According to DFT (r2SCAN), an In-on-Cd substitution (site 2 of 3) in BaCd11 (space group I4_1/amd, no. 141) (1 out of 22) has a substitution energy of 0.18 eV.
At the vdW-DF-C09 level, the MoGeSi (110) surface (space group I4mm, no. 107) (thickness t = 11.5 Å) shows a density of states within about 0.2 eV of the Fermi level of 0.529 states/eV per atom.